First-principles data

Task: estimate the r2SCAN+rVV10 result for Mg2PbSnSe4 [Pmm2].
Answer: volume 24 Å³ per atom

Q: What does DFT-LDA give for β1-Cu3Al [Fm-3m] (-1% biaxial strain in the (111) plane)?
A: The lowest optical phonon at the zone centre (negative if imaginary) is 184.5 cm⁻¹.